Simulation summary

Formula  Symmetry  System  lab value  Functional  Remark  Result
orthorhombic ordered Ge<sub>0.0625</sub>Si<sub>0.9375</sub>  Amm2  V<sub>Si</sub><sup>0</sup> defect (site 7 of 8), periodic cell with 32 atoms  -  DFT (r2SCAN)  -  mean radial shift ⟨Δr⟩ of the defect's first neighbours (negative if inward) -0.089 Å; maximum host-atom displacement 0.136 Å
orthorhombic TiCu<sub>2</sub>(001) surface  Cmcm  10.9 Å thick layer  -  WC  -  density of states N(E) averaged over approximately E<sub>F</sub> ± 0.2 eV 0.702 states/eV per atom
tetragonal MoFeGa(100) surface  I4mm  5.7 Å thick layer  -  DFT (PBEsol)  doubtful  specific surface energy 2.67 J m⁻²
orthorhombic HfNiSi<sub>2</sub>(100) surface  Pmn2<sub>1</sub>  3.9 Å thick layer  -  DFT (PBE)  -  specific surface energy 1.45 J m⁻²
bcc W(111) surface  -  15.6 Å thick layer  work function = 4.47 eV (single crystal, (111) face, clean surface)  DFT (PBE)  -  workfunction 4.20 eV
InGaBAl3P6  Cm  -  -  PET-OMat-S (machine-learned potential)  -  G<sub>VRH</sub> 43.11 GPa; polycrystalline Young's modulus (Hill) 110.0 GPa; max. Γ phonon freq. (computed cell) 655.9 1/cm; E<sub>mix</sub> (ref. InGa<sub>2</sub>Al<sub>3</sub>P<sub>6</sub> and InB<sub>2</sub>Al<sub>3</sub>P<sub>6</sub>, both Cm) 28.06 meV atom⁻¹
hexagonal diamond Sn(0001) surface  P6<sub>3</sub>/mmc  11.3 Å layer with hydrogen surface passivation  -  rSCAN  -  ionization potential (IP) 4.64 eV
monoclinic ordered Cd<sub>0.75</sub>Zn<sub>0.25</sub>S<sub>0.5</sub>Se<sub>0.5</sub>  Pm  -  -  RPBE  -  calculated largest gap near E<sub>F</sub> 0.934 eV; calculated HOMO-LUMO energy gap ΔE<sub>HL</sub> 0.934 eV
CuO  P42/mmc  (101) surface, 12.6 Å film  -  DFT-LDA  -  density of states N(E) averaged over approximately E<sub>F</sub> ± 0.2 eV 0.617 states/eV per atom
orthorhombic ordered Hf<sub>0.6</sub>Zr<sub>0.4</sub>N(010) surface  Immm  6.8 Å thick layer  -  DFT-LDA  -  density of states N(E) averaged over approximately E<sub>F</sub> ± 0.2 eV 0.385 states/eV per atom
trigonal MoReS<sub>3</sub>Se  P3m1  Mo<sub>Re</sub><sup>0</sup> defect, periodic cell with 24 atoms  -  PBE+D3(BJ)  doubtful: the cells may differ in a second way, such as a distortion that only some of them made, so their differences needn't come from the stated change  mean radial shift ⟨Δr⟩ of the defect's first neighbours (negative if inward) 0.008 Å; maximum host-atom displacement 0.186 Å
Be2ZnCdO4  Pm  -  -  DFT (PBEsol)  -  G<sub>VRH</sub> 61.76 GPa; polycrystalline Young's modulus (Hill) 163.0 GPa; max. Γ phonon freq. (computed cell) 873.5 1/cm; E<sub>mix</sub> (ref. BeZnO<sub>2</sub> and BeCdO<sub>2</sub>, both Pmn21) 38.38 meV atom⁻¹
monoclinic Mo<sub>2</sub>CoS<sub>4</sub>(100) surface  C2/m  11.3 Å thick layer  -  RPBE  doubtful: it includes the strain energy of another functional's geometry  specific surface energy 2.17 J m⁻²
SrHfO3  Imma  F substituting for O (4-fold site), 8.33% F  -  DFT (r2SCAN)  -  a-axis length 5.809 Å; unit-cell parameter b 8.079 Å; length of lattice vector c 5.845 Å; average bond length at the dopant site (2 nearest neighbors) 2.204 Å; volumetric strain based on volume per atom 0.930 %
Cr3Fe4  C2/m  (100) surface, 4.1 Å film  -  DFT (PBEsol)  doubtful  density of states N(E) averaged over approximately E<sub>F</sub> ± 0.2 eV 1.073 states/eV per atom; spin polarization P close to the Fermi level 21.94 %; largest local spin magnetic moment μ<sub>spin</sub> 3.017 μB
hexagonal ordered InSe<sub>0.5</sub>S<sub>0.5</sub>  P6<sub>3</sub>mc  -  -  MACE-MPA-0+D3(BJ) (machine-learned potential)  without LO-TO splitting  ω<sub>max</sub>(Γ) 276 1/cm